Simulation summary

Q: What does DFT-r2SCAN give for Ti4Co4Ge7 [I4/mmm]?
A: The bulk modulus is 172 GPa.